Simulation summary

Formula	Symmetry	Theory	Formation enthalpy [eV atom⁻¹]	experiment
InTiNbN4	No. 46	DFT (PBEsol)	-0.9	-
SbBr2	No. 140	r²SCAN+rVV10	-0.5	-
VSb	No. 63	r²SCAN+rVV10	-0.3	-
CsLiO	No. 14	r2SCAN meta-GGA	-1.5	-
La10Dy2Al3Sn	No. 123	r2SCAN meta-GGA	-0.3	-
CrBe4C3	No. 166	r2SCAN meta-GGA	-0.2	-
AgHgGaSe3	No. 20	r²SCAN+rVV10	-0.4	-
NaHg	No. 65	r2SCAN meta-GGA	-0.3	NaHg (Cmcm): formation enthalpy = -42.6 kJ/mol (298 K)
LaSI	No. 166	HSE06+D3	-2.2	-
LaIn2	No. 191	r2SCAN meta-GGA	-0.7	-
TlAgCdSe2	No. 119	r²SCAN+rVV10	-0.4	-
LiAg6In	No. 225	r2SCAN meta-GGA	-0.1	-